Simulation summary

When the neutral point defect N_i in GeSi2N4 [P2_1/m] (calculated in a cell of 28 atoms) is calculated with GGA-PBE, the net spin magnetization integrated over the cell is 1 Bohr magnetons and the max. atomic spin moment ms is 0.544 Bohr magnetons.